First-principles data

| formula | symmetry | theory | result |
|---|---|---|---|
| ordered Cs0.75K0.25H | Cmmm | r2SCAN+rVV10 | conduction-band effective mass 0.50 m_0 |
| Ti-Pt-Ag compound Ti8PtAg3 | P4/mmm | DFT (r2SCAN) | absorptive part of the interband relative permittivity at 0.5 eV 41; absorptive part of the interband relative permittivity at 0.75 eV 35; absorptive part of the interband relative permittivity at 1 eV 36; absorptive part of the interband relative permittivity at 1.25 eV 29; absorptive part of the interband relative permittivity at 1.5 eV 38; absorptive part of the interband relative permittivity at 2 eV 27 |
| MgAu2In | P2/m | DFT (r2SCAN) | Fermi-level DOS projected onto Au 5d orbitals (per eV per Au atom) 0.064; Fermi-level DOS projected onto In 5s orbitals (per eV per In atom) 0.20; Fermi-level DOS projected onto In 5p orbitals (per eV per In atom) 0.34 |
| Ca-Y-Pd-Cu compound CaYPdCu | Amm2 | DFT (r2SCAN) | σ_abs/V for a small spherical nanoparticle in water at λ = 400–700 nm 27 μm²/μm³; σ_abs/V for a small spherical nanoparticle in water at λ = 700–1350 nm 5.9 μm²/μm³ |
| VZn2Ga | P4/mmm | DFT (r2SCAN) | 11 component of the elastic stiffness tensor in Voigt notation 203 GPa; 12 component of the elastic stiffness tensor in Voigt notation 74.7 GPa; 13 component of the elastic stiffness tensor in Voigt notation 61.2 GPa; 33 component of the elastic stiffness tensor in Voigt notation 203 GPa; 44 component of the elastic stiffness tensor in Voigt notation 91.0 GPa; 66 component of the elastic stiffness tensor in Voigt notation 94.6 GPa |
| AuF2 (gold(II) fluoride) | Immm | r2SCAN+rVV10 | energy offset ΔE to the next same-spin valence band 0.60 eV |
| Mg-In compound MgIn5 | P4/mmm | DFT (r2SCAN) | absorptive part of the interband relative permittivity at 0.5 eV 191; absorptive part of the interband relative permittivity at 0.75 eV 110; absorptive part of the interband relative permittivity at 1 eV 75; absorptive part of the interband relative permittivity at 1.25 eV 44; absorptive part of the interband relative permittivity at 1.5 eV 32; absorptive part of the interband relative permittivity at 2 eV 14 |
| Pd-Ag-Au compound Pd2Ag2Au7 | Immm | DFT (r2SCAN) | absorptive part of the interband relative permittivity at 0.5 eV 95; absorptive part of the interband relative permittivity at 0.75 eV 40; absorptive part of the interband relative permittivity at 1 eV 19; absorptive part of the interband relative permittivity at 1.25 eV 16; absorptive part of the interband relative permittivity at 1.5 eV 18; absorptive part of the interband relative permittivity at 2 eV 16 |
| SrCa2IrO6 | P21/c | hybrid DFT (HSE06) | theoretical VBM–CBM gap 2.2 eV |
| strontium chromium fluoride (Sr5Cr3F19) | P1 | r2SCAN+U | distance between the nearest chromium and fluorine atoms 1.87 Å; distance between the nearest strontium and fluorine atoms 2.34 Å |
| Sr-Pd-Ag compound Sr2Pd2Ag | Immm | DFT (r2SCAN) | 11 component of the elastic stiffness tensor in Voigt notation 101 GPa; 12 component of the elastic stiffness tensor in Voigt notation 63.1 GPa; 13 component of the elastic stiffness tensor in Voigt notation 32.2 GPa; 22 component of the elastic stiffness tensor in Voigt notation 84.5 GPa; 23 component of the elastic stiffness tensor in Voigt notation 36.3 GPa; 33 component of the elastic stiffness tensor in Voigt notation 90.1 GPa |
| Ti2TeSe6 | C2/m | hybrid DFT (HSE06) | theoretical VBM–CBM gap 0.4 eV |
| C16H16N4OS | P-1 | r2SCAN+rVV10 | electron DOS effective mass 4.8 m_0; effective density of states for electrons at T = 300 K 2.6e+20 cm^-3; energy difference between the first and second conduction bands 0.01 eV; valence-band hole effective mass 11 m_0; DOS effective mass m*_DOS (holes) 11 m_0; 300 K effective density of valence-band states N_V 9.8e+20 cm^-3 |
| Rh-Pt-Zn compound RhPt2Zn4 | I4/mmm | DFT (r2SCAN) | σ_abs/V for a small spherical nanoparticle in water at λ = 400–700 nm 18 μm²/μm³; σ_abs/V for a small spherical nanoparticle in water at λ = 700–1350 nm 5.1 μm²/μm³ |
| CaY2Zn2 | P4/mbm | DFT (r2SCAN) | formation energy from the elements -0.2 eV/atom |
| rubidium silver mercury chloride (RbAgHgCl5) | C2/c | r2SCAN+rVV10 | Cl 3p electron count per atom (filled states) 5.6; chlorine 3p band centre (filled states only, Fermi level at zero) -2.35 eV |